Calculated properties

O vacancy near the interface of orthorhombic Hf0.5Zr0.5O2(100) on amorphous SiO2, 4.5 Å into orthorhombic Hf0.5Zr0.5O2 from interface 2, site bonded to 1 Hf + 2 Zr by HSE06 hybrid DFT (remark: one site in one model; a metastable level; this method missed its lab check) -> transition level above valence band of amorphous SiO2 (-1/-2) 5.49 eV, transition level below conduction band of amorphous SiO2 (-1/-2) 1.99 eV
Si dangling bond with mixed back-bonding (two C, one N) near nitrided-SiO₂-covered 4H-SiC(112̄0), depth 0.7 Å in 4H-SiC, interface 1 by HSE06 hybrid DFT (remark: one site in one model; this method failed its lab check) -> transition level above valence band of amorphous SiO2 (0/-1) 5.30 eV, transition level below conduction band of amorphous SiO2 (0/-1) 2.18 eV
an O vacancy near the interface of amorphous SiO2 on amorphous InGaZnO4 (model 2), 0.5 Å into the amorphous InGaZnO4 from interface 1, at a site bonded to 1 In + 1 Si + 1 Zn by HSE06 hybrid DFT (remark: one site in one model; one charge is only metastable; the glass itself may hold the carrier; includes a wider rearrangement of the stack; not converged with the cell's size; a lower structure may be missing; this method missed its lab check) -> transition level above valence band of amorphous SiO2 (+2/0) 4.26 eV, transition level below conduction band of amorphous SiO2 (+2/0) 3.21 eV
near-interface V_O, SiO2 on Si-strained Si0.75Ge0.25(110), 5.5 Å from interface 2 in a-SiO2, coordinated by 2 Si by HSE06 hybrid DFT (remark: one site in one model; one charge is only metastable; not converged with the cell's size; this method missed its lab check) -> transition level above valence band of amorphous SiO2 (+2/0) 2.75 eV, transition level below conduction band of amorphous SiO2 (+2/0) 4.72 eV